Simulation summary

Task: estimate the HSE06 on r²SCAN geometries result for an O atom (bonded to 3 Ga; 3.37 Å from the defect) at an O vacancy (charge 0; the missing O was bonded to 3 Ga; nearest metals Ga at 1.4 Å, Ga at 1.6 Å, Ga at 2.6 Å, Ga at 3.3 Å and Ga at 3.3 Å) in a-Ga-Zn-O (cation ratio Ga:Zn = 5:1) (remark: such values missed their lab check; a learned potential made the glass; includes a lasting rearrangement of the glass).
Answer: C_Q (e²qQ/h) of ¹⁷O 6.75 MHz

Q: What does HSE06 on r²SCAN geometries give for an O atom (bonded to 1 In, 1 Ga and 2 Zn; 3.10 Å from the defect) at interstitial H (charge +1; as a hydroxyl; nearest metals Ga at 2.2 Å, Ga at 2.4 Å, Zn at 2.5 Å, In at 3.0 Å and In at 3.0 Å) in amorphous In-Ga-Zn oxide (In:Ga:Zn = 3:2:1) (remark: such values missed their lab check; a learned potential made the glass)?
A: The C_Q (e²qQ/h) of ¹⁷O is -4.59 MHz.